Calculated properties

Formula, Space group, System, Method, Remark, Theoretical bandgap [eV]
Mo2FeTe4, P-1, -, HSE06, -, 0.59
Os2Sb2TeS, P-1, "-3.6% strain along the [010] axis, no transverse cell relaxation", OFR2, -, 0.72
NiMo7, P4/mmm, using the TiMo7 cell parameters, PBEsol, -, 0.00
C3H5NS2, P-1, -, rVV10, -, 2.67
Fe6In2SnPb3, Imm2, 3 GPa, r²SCAN, not the ground state, 0.00
Pt2Si3, P63/mmc, 8 GPa, LDA, -, 0.00
C18H22N2O4, P-1, -, HSE06+D3, -, 5.39
Pb4Bi4Se5Te5, Pm, (001) plane strained biaxially by +0.8%, HSE06@PBE, -, 0.99